formula  system  method  remark  result
amorphous Al2O3 capped with amorphous HfO2  O atom (bonded to 2 Hf at 1.91 to 1.98 Å with an angle of 155°; 3.1 Å into the amorphous HfO2 from the interface) in a stack  r²SCAN ΔSCF on HSE06 geometries  atoms' shifts narrowly missed their lab check; one small model of the interface  core-level O 1s binding-energy shift (relative to the mean line inside the amorphous HfO2) -0.55 eV
amorphous InGaZnO4 (a-InGaZnO4)  O atom (of a hydroxyl; neighbours Ga at 1.92 Å (which has 4 O), Zn at 2.16 Å (5 O); H at 0.975 Å; 0.97 Å from the defect) at interstitial H (charge +1; as a hydroxyl; nearest metals Ga at 2.3 Å, Zn at 2.4 Å, Zn at 2.6 Å, In at 2.8 Å and In at 2.8 Å)  HSE06 ΔSCF on r²SCAN geometries  a learned potential made the glass; includes a lasting rearrangement of the glass; without the cell's charged background, about 0.2 eV higher per unit of positive charge  core-level O 1s binding-energy shift (relative to its element's mean in the defect-free film) 1.11 eV